TaCrPt6 [P-6m2]; PBEsol; second-order elastic constant C33: 427.7 GPa; second-order elastic constant C44: 73.86 GPa; max. atomic spin moment m_s: 2.813 μB; Hill-averaged Poisson ratio: 0.343; v_L (polycrystal): 4.551 km s⁻¹; transverse sound velocity v_t of the polycrystalline aggregate: 2.228 km s⁻¹